[rSCAN] orthorhombic Ti3TeSe [Cmcm, orthorhombic] (remark: doubtful: it includes the strain energy of another functional's geometry): mixing energy relative to Ti3Te2 and Ti3Se2 in the I4/mmm structure = 3.154 meV atom⁻¹